DFT results

We ran PET-OMat-S (machine-learned potential) on TiRuRhB (F-43m) and found that its minimum optical phonon frequency ω_min at the Γ point (imaginary modes negative) is 83.00 cm^-1.

We ran TM on AlHg₂CsTe₄ (I222) (remark: doubtful) and found that its directional harmonic mean hole mass ⟨1/m_h*⟩⁻¹ is 0.773 m_0.

We ran r²SCAN on Zn₇Ta (Fm3̄m) (under uniaxial strain of +3% in the [111] direction) and found that its V/N is 15.0 Å³ per atom.

We ran r2SCAN+D3(BJ) on C₁₂H₈N₂O₄ (P1̄) (P = 4 GPa) and found that its calculated E_gap is 2.40 eV.

We ran PBEsol on NiCo₃Pt (R3m) and found that its net spin moment is 1.22 μB per atom.

We ran HSE06 on TiO₂ (P6₃/mmc) and found that its calculated E_gap is 4.95 eV. In the lab, TiO2 (phase not stated) shows a band gap of 3.1 eV (approximate).

We ran GAM on Fe2CuPdTe8 (C2/m) and found that its electronic density of states near the Fermi level (within about 0.4 eV) is 0.748 states/eV per atom, its DOS spin polarization near E_F is -33.97 % and its maximum site-projected spin moment is 1.470 μ_B.

When TaW3S4Te4 (Pm) is calculated with r2SCAN+D3(BJ), the heat of formation is -0.56 eV atom⁻¹.

When NbSSe (P3m1) is calculated with LDA, the electronic density of states near the Fermi level (within about 0.2 eV) is 0.961 states/eV per atom.

When Al₆Ga₂N₄Sb₃As (Cm) is calculated with PBEsol, the electronic density of states near the Fermi level (within about 0.4 eV) is 0.251 states/eV per atom.

When MnNi5Cu6 (Immm) is calculated with r²SCAN, the electronic density of states near the Fermi level (within about 0.4 eV) is 0.853 states/eV per atom, the DOS spin polarization near E_F is -44.38 % and the maximum site-projected spin moment is 3.853 μ_B.

When ScPdGa (P-6m2) is calculated with PBEsol, the electronic density of states near the Fermi level (within about 0.2 eV) is 0.589 states/eV per atom, the mean Fermi speed is 4.415 10⁵ m/s, the isotropic shear modulus μ (Hill approximation) is 42.29 GPa, the Young's modulus (Voigt–Reuss–Hill average) is 112.8 GPa, the ΔE (vs. Pnma phase) is 46.99 meV per atom and the Poisson's ratio (Hill) is 0.334.